zinc-blende GaAs (space group F-43m), As on Ga's site next to a vacancy of Ga, charge 0, spin 1/2, about C1 symmetry, nucleus: As with 3 Ga at 2.43 to 2.46 Å, with the most spin by HSE06 (remark: probably depends on the cell's size; the isotropic part lacks core polarization; in a test radical the isotropic part was over 25% off the all-electron value) → principal HFCC A(⁷⁵As), smallest in magnitude 215 MHz, arsenic-75 hyperfine tensor eigenvalue with the middle absolute value 217 MHz, principal HFCC A(⁷⁵As), greatest in magnitude 701 MHz